DFT results

1. CoTeI (space group C2/m), sheet, 1 layer: HSE06 hybrid DFT theoretical minimum direct band gap 1.830 eV